First-principles data

| compound | symmetry | theory | result |
|---|---|---|---|
| Sr2TbCu2GaO7 | Ima2, No. 46 | r2SCAN | one-dimensional rms displacement of Sr atoms at 298 K 0.087 Å; one-dimensional rms displacement of Tb atoms at 298 K 0.068 Å; one-dimensional rms displacement of Cu atoms at 298 K 0.072 Å; one-dimensional rms displacement of Ga atoms at 298 K 0.074 Å; one-dimensional rms displacement of O atoms at 298 K 0.089 Å |
| Ba3CrO6 | Cmc21, No. 36 | r2SCAN | root-mean-square displacement of oxygen atoms along a at 298 K 0.156 Å; r.m.s. amplitude of vibration of oxygen parallel to the b axis at 298 K 0.150 Å; r.m.s. amplitude of thermal vibration of O along the c-axis at T = 298 K 0.155 Å |